First-principles data

L12 TiAl3 (Pm-3m) was studied in r²SCAN, where its G-modulus equals 79 GPa and its Young's modulus equals 192 GPa. In experiments on TiAl3 (tI8, I4/mmm), the shear modulus is 93 GPa (polycrystal, average of single-crystal constants). In experiments on TiAl3 (I4/mmm), the Young's modulus is 220 GPa (nanoindentation). Li2TiS3 (R-3) was studied in HSE06, where its formation energy equals -1.49 eV atom⁻¹. Cu2TiSe3 (C222) was studied in r²SCAN+rVV10, where its cell volume per atom equals 21.5 Å3/atom. Sc5Ta2C4N3 (R-3m) was studied in r²SCAN, where its magnetization M equals 0.00 Bohr magnetons per atom.